{"compound": "m-hafnium dioxide", "system": "niobium substitutional on hafnium next to a silicon substitutional on hafnium, charge 0, spin 1/2, about C1 symmetry, nucleus: Hf with 7 O at 2.06 to 2.24 Å, 3.42 Å from the atom with the most spin", "method": "PBEsol on HSE06 geometries", "Voronoi spin population of the atom [electrons]": 0.011}